Calculated properties

## Al(CH3)2_ads + RuCl2(CO)3_ads → Al(CH3)2Cl_ads + RuCl(CO)3_ads over Ru(0001)
r2SCAN+rVV10//rev-vdW-DF2 results
remark: this method puts whole depositions too far uphill
reaction energy E_rxn, non-interacting separate adsorbates: -0.65 eV

## reaction Mo(PhMe)2* → Mo(PhMe)* + PhMe* on Mo(110)
RPBE//rev-vdW-DF2 results
remark: this method puts whole depositions too far uphill
reaction energy E_rxn, non-interacting separate adsorbates: -2.29 eV